Calculated properties

compound  system  functional  remark  result
gaseous CoH2Cl  name: chlorodihydridocobalt  binary-encounter-Bethe (BEB) theory on Hartree-Fock orbitals with an ωB97M-V threshold  not checked against measurements; its ionization threshold is unsure; a ground state's spin is unsure; a species has a lower, rearranged form  Maxwellian-averaged ionization rate coefficient at an electron temperature of 2 eV 1.5e-16 m³/s; Maxwellian-averaged ionization rate coefficient at an electron temperature of 3 eV 1.4e-15 m³/s; Maxwellian-averaged ionization rate coefficient at an electron temperature of 5 eV 9.9e-15 m³/s; Maxwellian-averaged ionization rate coefficient at an electron temperature of 10 eV 5.2e-14 m³/s
amorphous In-Ga-Zn oxide (In:Ga:Zn = 2:1:1)  O atom (bonded to 1 Ga and 3 Zn; 3.59 Å from the defect) at interstitial H (charge -1; as a hydroxyl; nearest metals Zn at 2.6 Å, Ga at 2.7 Å, In at 2.7 Å, In at 2.7 Å and Zn at 3.1 Å)  r²SCAN  such values missed their lab check; a learned potential made the glass; it may ionize in a larger cell; metals trap two of the electrons, and in HSE06 such forms are almost never as stable as charge +1  C_Q (e²qQ/h) of ¹⁷O -2.26 MHz; quadrupolar asymmetry parameter ηQ 0.21